Ca2SnO4 (Pbam), V substituting for Sn, 1 in 4 | HISS | calculated largest spacing between adjacent energy levels near the Fermi level: 4.821 eV | calculated HOMO-LUMO energy gap ΔE$_{HL}$: 4.821 eV | net spin magnetization integrated over the cell: 1 μB | maximum local spin moment: 0.859 μB [expt.: undoped Ca2SnO4 (Pbam): band gap 5.05 eV]
BaSiO3 (R-3m), Ni substituting for Si (site 1 of 2), 16.7% Ni | mBEEF (remark: doubtful) | calculated largest spacing between adjacent energy levels near the Fermi level: 2.415 eV
BiVO$_{4}$ (#52), substitutional Hf on the vanadium site, 1 out of 8 | r²SCAN | calculated largest spacing between adjacent energy levels near the Fermi level: 2.330 eV | calculated HOMO-LUMO energy gap ΔE$_{HL}$: 0.000 eV
NaLiZnO$_{2}$ (#156), substitutional Mg on the Na site, 1 out of 9 | HSE06 | calculated largest spacing between adjacent energy levels near the Fermi level: 3.133 eV | calculated HOMO-LUMO energy gap ΔE$_{HL}$: 0.000 eV
CsO$_{4}$Br (#141) | DSH | calculated largest spacing between adjacent energy levels near the Fermi level: 9.408 eV | calculated HOMO-LUMO energy gap ΔE$_{HL}$: 9.408 eV
Ga$_{4}$As$_{3}$Sb (#25), neutral Ga-site vacancy (next to 4 As), calculated in a cell of 32 atoms | HSE06 (remark: doubtful) | calculated largest spacing between adjacent energy levels near the Fermi level: 0.770 eV | net spin magnetization integrated over the cell: 0.471 μB | maximum local spin moment: 0.041 μB [expt.: GaAs0.75Sb0.25 (alloy, F-43m): band gap 1.08 eV (film, 300 K, photoemission)]
TiS$_{2}$I$_{2}$, substitutional vanadium on the Ti site in a sheet, 1 out of 8 | r²SCAN+D3(BJ) | calculated largest spacing between adjacent energy levels near the Fermi level: 1.026 eV | calculated HOMO-LUMO energy gap ΔE$_{HL}$: 1.026 eV
Ga$_{3}$AlP$_{4}$ (#24) | r²SCANh | calculated largest spacing between adjacent energy levels near the Fermi level: 2.364 eV | calculated HOMO-LUMO energy gap ΔE$_{HL}$: 2.364 eV
Sc$_{3}$AlN$_{4}$ (#47), substitutional In on the Sc site (site 2 of 2), 1 out of 12 | revPBE0 | calculated largest spacing between adjacent energy levels near the Fermi level: 2.395 eV | calculated HOMO-LUMO energy gap ΔE$_{HL}$: 2.395 eV
Ag2ZnSiO4 (Pc), Ni substituting for Si, 1 in 4 | r²SCAN+rVV10 | calculated largest spacing between adjacent energy levels near the Fermi level: 0.545 eV | calculated HOMO-LUMO energy gap ΔE$_{HL}$: 0.125 eV
Mg$_{3}$Cd$_{5}$Te$_{8}$ (#6), substitutional As on the Te site (site 4 of 8), 1 out of 16 | MS0 | calculated largest spacing between adjacent energy levels near the Fermi level: 1.429 eV | calculated HOMO-LUMO energy gap ΔE$_{HL}$: 0.000 eV
In$_{3}$Ga$_{3}$As$_{5}$Sb (#25) | HISS | calculated largest spacing between adjacent energy levels near the Fermi level: 0.729 eV | calculated HOMO-LUMO energy gap ΔE$_{HL}$: 0.729 eV